crystal; space group; case; functional; result; expt.
Sn5MgO6; P4mm; P = 2 GPa; PET-MAD-S 1.6+D3(BJ) (machine-learned potential); volume 16.4 Å³ per atom; -
macedonite (PTO); -; biaxially strained by -2% in the (001) plane; PBEsol; "lattice constant a 3.797 Å; density 7.761 g/cm³; mean distance to the nearest neighbour 1.980 Å; shortest distance from Pb to its first shell of neighbours 2.477 Å; longest distance from Pb to its first shell of neighbours 2.770 Å; strain normal to the (001) plane 7.335 %"; "unstrained PbTiO3 (P4mm): density = 7.9 g/cm³ (single crystal); unstrained PbTiO3 (tetragonal perovskite, P4mm): a = 3.902, c = 4.143 Å"
In2AlN3; Imm2; -; SevenNet-l3i5+D3(BJ) (machine-learned potential); volume 13.8 Å³ per atom; -
VSnSe4; P-3m1; biaxially strained by -3.6% in the (0001) plane; PBE+D3(BJ); "spin polarisation near the Fermi level 49.57 %; largest spin moment on one atom 1.133 μB; energy relative to the unstrained cell 22.31 meV/atom; mean in-plane stress, positive in tension -4.589 GPa"; -
CuGaPCl; R3m; +4.5% uniaxial strain along [0001], other dimensions held; PBEsol; "energy relative to the unstrained cell 12.17 meV/atom; uniaxial stress, positive in tension 4.345 GPa"; -
GaAlN2; P3m1; -; PBE; static dielectric constant 9.7; -
CO2 (carbon dioxide); C2; -; r2SCAN+D3(BJ); calculated smallest direct gap 8.380 eV; -
NbMoW2S4Se4; P-6m2; -; LDA; volume 18.5 Å³ per atom; -
zinc-blende AlP; F-43m; -0.5% biaxial strain in the (110) plane; LDA; volume 20.0 Å³ per atom; -
VZn2Al; P4/mmm; -; PBE; "lattice constant a 3.809 Å; lattice constant c 3.895 Å; density 6.132 g/cm³; mean distance to the nearest neighbour 2.693 Å; shortest distance from V to its first shell of neighbours 2.693 Å; longest distance from V to its first shell of neighbours 2.724 Å"; -
Au2O3Br; R-3m; -; WC; formation energy 0.08 eV per atom; -
CsH (cesium hydride); Pm-3m; -; PBE+D3(BJ); "shear modulus (Hill average) 10.02 GPa; Young's modulus (Hill average) 24.17 GPa; elastic constant C11 43.54 GPa; elastic constant C12 -1.24 GPa; elastic constant C44 5.45 GPa"; -